First-principles data

HSE06 hybrid DFT run on 4H-SiC [P63mc], Fe on Si's site, 4H polytype, charge +1, spin 3/2, on the hexagonal site of Si, about C3v symmetry, nucleus: C with 3 Si at 1.89 to 1.91 Å and 1 Fe at 1.95 Å, 1.95 Å from the atom with the most spin, mean of 3 alike (remark: the ground state is unsure) finished: A_iso(¹³C) = -8.32 MHz, anisotropic ¹³C HFC A_aniso (A∥ = A_iso + 2A_aniso) = -4.74 MHz, Voronoi spin population of the atom = -0.143 electrons, integrated s spin density inside the atomic PAW sphere = -0.007 electrons, p-orbital spin population in the atom's PAW sphere = -0.095 electrons